Simulation summary

Crystal & Case & Functional & Remark & Transition level above valence band of amorphous InGaZn4O7 (+4/+3) [eV] \\
\hline
W substituting for Zn near the a-HfO$_{2}$/a-InGaZn$_{4}$O$_{7}$ interface & 0.3 Å from interface 1 on the amorphous HfO$_{2}$ side & HISS & one site in one model; includes a wider rearrangement of the stack; the same calculation in HSE06 missed its lab check & 3.35 \\